DFT results

We ran DD-RSH-CAM with spin-orbit coupling on calomel (mercury(I) chloride) (on the r2SCAN+rVV10 structure) and found that its calculated minimum direct band gap is 4.60 eV.